{"compound": "[Pb(C3H3O4)(H2O)3]⁺ in aqueous solution", "system": "roughly square pyramidal, singlet, ligand bound by 2 carboxyl O, protonated at carboxyl O; ligand, in any protonation state: malonate", "method": "ωB97M-V/SMD//B3LYP-D4 with no outer waters", "intrinsic atomic orbital (IAO) charge of the Pb atom [e]": 1.34, "q_IAO(malonate) [e]": -0.65, "average H2O ligand charge (IAO) [e]": 0.10, "net atomic charge of the most positive H from IAO population analysis [e]": 0.435}